Calculated properties

N(CH3)2 adsorbed on Al-terminated Al3Ti(110) precovered with 8.6 C per nm², slab cell with a surface area of 1.4 nm² / rev-vdW-DF2 (remark: the surface itself rearranges; the layer rearranges into a lower form than its reference; the layer has a lower arrangement that the search missed; may include a further rebuilding of the surface) / net Bader charge of the adsorbate: -0.87 e / adsorbate-induced work function change: -0.36 eV / maximum harmonic vibrational wavenumber of the adsorbate: 2985 1/cm
amorphous phase of Si4O5N2, reaction Si-N + HBr → Si-Br + H-N of one molecule with one Si-N bond, one representative bond, length 1.73 Å, reacting Si center with 2 O and 2 N neighbors, departing N with 3 Si at 107° and 129° relative to the bond / PBE0-D3(BJ) on r2SCAN+rVV10 geometries (remark: not checked against measurements; a learned potential made the glass) / initial-state energy (molecule next to the bond) referenced to the free gas and the bare glass: -0.46 eV
hydroxylated m-HfO2(001) at a bridging OH coverage of 7.6 nm⁻², surface Hf atom (bonded to 6 O, and to Cl of the adsorbate; 1.1 Å below the adsorbate-free surface's top heavy atom; Hf-O 2.04 to 2.22 Å, Hf-adsorbate Cl 2.73 Å) beside intact adsorbed SiCl4, adsorption density 0.95 nm⁻² / PBEsol ΔSCF on r2SCAN+rVV10 geometries (remark: its lab check passed, but had no case like this; less sure for a transition metal in a compound) / Hf 4f7/2 CLS relative to the substrate component: 0.45 eV
bare m-ZrO2(-111) surface, ligand transfer O* + TiF4 → O-TiF3* + F*, which hands F to a top Zr atom (originally bonded to 6 O), 1.33 nm² slab cell / r2SCAN+rVV10 / zero-point energy contribution to the activation energy from the adsorbed state: -0.03 eV / change in zero-point energy from the separated reactants to the transition state: 0.03 eV / zero-point correction to the adsorption energy before reaction: 0.06 eV / ZPE correction to the reaction energy (separated reactants → product): 0.05 eV
wurtzite GaN, (P(N)–Ca(Ga)) defect complex, total magnetic moment 1 μB for q = +2 and 0 μB for q = +1, metastable configuration at q = +1 / r²SCAN (remark: it has rearranged away from the named sites; one charge is never the lowest (negative U); this method missed its lab check) / (2+/1+) thermodynamic transition level above the valence band edge: 0.30 eV / (2+/1+) thermodynamic transition level below the conduction band edge: 2.07 eV
the second transition state in the aqueous cleavage of the Si-N bond of SiF3-N(SiH3)2 (a cluster model of silicon nitride) by HF, 1 further explicit water, etchant at 1 mol/L, associative path; at this point: H transfer / B3LYP-D4/C-PCM / r(Si–N_leaving): 1.756 Å / unsigned wavenumber of the imaginary mode: 176 1/cm
SiCl4/Rh(100) / RPBE//rev-vdW-DF2 (remark: the same calculation in rev-vdW-DF2 missed its lab check) / chemisorption or physisorption energy (negative if bound): 0.52 eV / formation energy taking HCl(g), SiH4(g) and H2(g) as reference states: -2.23 eV
Sn diffusion along the coincidence interface of Cu(111) with C-terminated 3C-SiC(-1-1-1), 13:9 lattice match, 13.9° rotation, strains of -1.4% and -1.4% in SiC / RPBE (remark: the same calculation in r2SCAN missed its lab check; an idealized interface) / Em(Sn_Cu–V_Cu) along [-101]: 1.15 eV / Em(Sn_Cu–V_Cu) along [1-21]: 1.15 eV
gaseous RuS2, name: ruthenium disulfide / binary-encounter-Bethe (BEB) theory on G0W0 levels//ωB97X-D3(BJ) (remark: not checked against measurements; a ground state's spin is unsure) / total cross section for ionization by electron impact at 70 eV: 13.8 Å² / total cross section for ionization by electron impact at 100 eV: 13.1 Å² / total cross section for ionization by electron impact at 200 eV: 10.1 Å² / total cross section for ionization by electron impact at 500 eV: 5.79 Å² / total cross section for ionization by electron impact at 1000 eV: 3.48 Å²
ZrSSe(Se-Zr-S)/ZrS2 in AbC BcA stacking, ZrSSe on top and its atoms listed from the bottom, stacking sequence read from the bottom up, capital letters denote anions, lattice-matched by strain / optB86b-vdW (remark: not checked against measurements; sensitive to the choice of valence shells) / stacking energy relative to AbC AbC: 30.49 meV per unit cell / van der Waals gap (distance between facing atomic planes): 3.118 Å
hydroxylated (101) face of α-cristobalite SiO2 with 4.9 OH nm⁻² present as single silanols, band of the Si-O stretch of OH bonded to Si (the 3rd highest in wavenumber of 3 such; one mode per cell) at the reacting site after the step O-H* + Si(nPr)(OMe)3 → O-Si(OMe)3* + C3H8, 1.6 nm² per periodic cell / rev-vdW-DF2 (remark: the product may have lower forms) / avg. bond length (stretching bonds): 1.645 Å
F diffusion along the Σ3 (111)[1-10] symmetric tilt grain boundary in fcc Ir / RPBE (remark: the same calculation in r2SCAN missed its lab check) / segregation energy, E_seg, with respect to the most stable bulk site in Ir (negative for attraction): -0.26 eV
the gas-phase protolysis SiF4 + CH3C(O)OH → SiF3OC(CH3)(O) + HF / transition-state theory with Eckart tunneling on ωB97M-V//ωB97X-D3(BJ) (remark: this method missed its lab check on rates; part of the path wasn't followed, so the barrier may be higher) / log₁₀ of the second-order rate constant (cm³ molecule⁻¹ s⁻¹) in the infinite-pressure limit at 100 °C: -19.5 / log₁₀ of the second-order rate constant (cm³ molecule⁻¹ s⁻¹) in the infinite-pressure limit at 200 °C: -18.4 / log₁₀ of the second-order rate constant (cm³ molecule⁻¹ s⁻¹) in the infinite-pressure limit at 300 °C: -17.6 / log₁₀ of the second-order rate constant (cm³ molecule⁻¹ s⁻¹) in the infinite-pressure limit at 400 °C: -17.1
diamond (C), point defect Ni(C), charge 0, spin 1, about C3v symmetry, nucleus: C with 4 C at 1.54 to 1.56 Å, 2.94 Å from the atom with the most spin, mean of 3 alike / PBEsol on HSE06 geometries / isotropic ¹³C hyperfine coupling constant: 3.74 MHz / dipolar ¹³C hyperfine coupling constant T (A∥ = a_iso + 2T): -0.47 MHz / ∫(ρ↑ − ρ↓) dV over the atom's Voronoi cell: 0.011 electrons
amorphous In-Zn-O with In:Zn = 5:1, In atom (bonded to 4 O; to 5 O without the defect; 3.26 Å from the defect) at interstitial H (charge -1; as a hydroxyl; nearest metals In at 2.7 Å, In at 2.7 Å, In at 2.9 Å, In at 3.3 Å and In at 3.3 Å) / r²SCAN (remark: such values missed their lab check, which had only other elements; a learned potential made the glass; metals trap two of the electrons, and in HSE06 such forms are almost never as stable as charge +1; includes a lasting rearrangement of the glass) / QCC C_Q for In-115: -245 MHz / asymmetry parameter η of the electric field gradient tensor: 0.88
amorphous indium gallium zinc oxide with an atomic ratio of In:Ga:Zn = 2:3:1, O atom (bonded to 2 In and 1 Ga; 3.50 Å from the defect) at an O vacancy (charge 0; the missing O was bonded to 1 In, 1 Ga and 1 Zn; nearest metals In at 1.8 Å, Ga at 2.0 Å, Zn at 2.2 Å, In at 3.3 Å and In at 3.5 Å) / HSE06 on r2SCAN geometries (remark: such values missed their lab check; a learned potential made the glass; includes a lasting rearrangement of the glass) / electric quadrupole coupling constant C_Q of the O-17 nucleus: 3.90 MHz
GaSb (F-43m) with Zn on 3.12% of the Ga sites (5.5×10²⁰ cm⁻³), periodic array of neutral dopants, at the undoped r2SCAN+rVV10 lattice, no spin-orbit coupling / r²SCAN (remark: not checked against measurements) / calculated undoped host band gap: 0.506 eV
GaP in F-43m, in shear on (111) along [-1-12], other stresses relaxed / RPBE / true shear stress at a shear strain of 21%: 9.78 GPa / true shear stress at a shear strain of 24.5%: 10.8 GPa / true shear stress at a shear strain of 28%: 11.4 GPa / true shear stress at a shear strain of 29.4%: 11.5 GPa / true shear stress at a shear strain of 31.5%: 11.3 GPa / true shear stress at a shear strain of 35%: 10.5 GPa
silicon vacancy close to the Si(001)/Al2O3 interface, 3.0 Å into the Si from interface 2, the lower (001) face of Si against Al2O3, at a site bonded to 4 Si / r²SCAN (remark: one site in one model; one charge is only metastable; includes a wider rearrangement of the stack; not converged with the cell's size; the same calculation in HSE06 missed its lab check) / thermodynamic transition level ε(-2/-3) relative to the Si valence band maximum: 1.05 eV
hydrogen-doped TiO2 in the anatase (I41/amd) structure (H on 3.12% of O sites, 1.8×10²¹ H atoms per cm³), neutral dopants in a periodic supercell, undoped r2SCAN lattice parameters, without SOC / r²SCAN (remark: not checked against measurements) / EF relative to the CB edge (undoped host, rigid bands, equal number of added electrons): 0.449 eV / rigid-band density of states at the Fermi level of the undoped host at the same electron concentration: 8.6e+21 per eV per cm³
Zn/Hf(0001) (single adatom) / GGA-PBEsol (remark: the same calculation in r2SCAN+rVV10 missed its lab check on metal adatoms) / E_ads (vs. isolated atom, negative = bound): -1.844 eV
zinc-blende CdTe in F-43m, No. 216, point defect F(Te), total magnetization (μB): 1 for q = 0, 0 for q = -1 / DD-r2SCAN (remark: one charge is never the lowest (negative U); it has rearranged away from the named sites) / (0/1-) thermodynamic transition level above the valence band edge: 1.04 eV / (0/1-) thermodynamic transition level below the conduction band edge: 0.76 eV
vacancy-mediated diffusion of substitutional Cu paired with a vacancy on the Rh sublattice along the Σ3 (112)[1-10] symmetric tilt boundary of CsCl-type RhAl / RPBE (remark: not checked against measurements; a path might leave an antisite behind) / migration barrier along [11-1]: 3.22 eV / excess migration barrier over bulk for the easiest direction: -0.09 eV / migration barrier in the easiest direction minus the bulk's, plus the segregation energy: -0.88 eV
zinc-blende ZnS, point defect As(Zn) / r²SCAN / Bader charge on As for defect charge state q = +3: 1.19 e / Bader charge on As for defect charge state q = +2: 0.97 e / Bader charge on As for defect charge state q = +1: 0.91 e / Bader charge on As for defect charge state q = 0: 0.61 e / Bader charge on As for defect charge state q = -1: 0.29 e